Task: estimate the WC result for the (1 1 0) K4PtNiH4 surface (P4/mmm) (slab thickness = 11.4 Å) (remark: doubtful: it includes the strain energy of another functional's geometry).
Answer: surface energy σ 0.22 J/m²

Q: What does PBEsol give for the (0 1 0) MgCd2ZnS4 surface (Cm) (slab thickness = 8.0 Å)?
A: The surface energy σ is 0.42 J/m².

Q: What does PET-OMat-S (machine-learned potential) give for the (0 1 0) Ti2CoCu surface (P2_1/m) (slab thickness = 9.0 Å)?
A: The surface energy σ is 2.06 J/m².

Task: estimate the PBEsol result for the (1 0 0) Ti5C2N3 surface (C2/m) (slab thickness = 8.7 Å) (remark: doubtful: it includes the strain energy of another functional's geometry).
Answer: surface energy σ 4.33 J/m²

Q: What does SevenNet-l3i5 (machine-learned potential) give for the (10-10) surface of L11 NiCu (R-3m) (3.6 Å film)?
A: The surface energy σ is 1.77 J/m².

Q: What does PBE give for the (10-10) δ-Al3Ni2 surface (slab thickness = 7.0 Å)?
A: The surface energy σ is 2.13 J/m².

Task: estimate the PET-OMAD-S (machine-learned potential) result for the (1 0 0) PdZnAl4 surface (I422) (slab thickness = 6.2 Å).
Answer: surface energy σ 1.16 J/m²

Task: estimate the r2SCAN result for the (110) surface of AgPdAl2 (Fm-3m) (4.4 Å film) (remark: doubtful: it includes the strain energy of another functional's geometry).
Answer: surface energy σ 0.99 J/m²